In2GaAlO6 in R3, +1% biaxial strain in the (11-20) plane by PBE => calculated minimum vertical band gap 2.222 eV
TiTaMo2 in Imm2, No. 44, ε_biax = +3% in the (100) plane by PBEsol => mean density of states in a window of roughly ±0.2 eV centred on EF 0.820 states/eV per atom, average Fermi velocity 4.512 10⁵ m/s, strain energy Es 30.19 meV/atom, average in-plane stress (tensile positive) 10.28 GPa